Simulation summary

## ilmenite MgTiO3, substitutional niobium impurity at the titanium site, 12.5% Nb
PBEsol results
net spin moment of the cell: 0.999 μB
largest spin moment on one atom: 0.121 μB

## MgCdZnO3 in P3m1, No. 156, substitutional copper impurity at the magnesium site, under -1% of biaxial strain in the (0001) plane, 1 in 4
PBE+D3(BJ) results
net spin moment of the cell: 1.042 μB
largest spin moment on one atom: 0.613 μB